Computed values

formula; case; functional; electron affinity [eV]
SnSe; sheet, +4.5% biaxial strain in its plane; DFT-HSE06; 3.45
gallium(II) selenide; free-standing 2D crystal; PBE+D3(BJ); 3.80